Compound & Symmetry & Method & Remark & Energy of mixing from ScAgTiS4 and ScAgTiSe4 in the Imma structure [meV/atom] \\
\hline
Ag$_{2}$S$_{3}$Sc$_{2}$Se$_{5}$Ti$_{2}$ & Cm & TM & doubtful: it includes the strain energy of another functional's geometry & 6.577 \\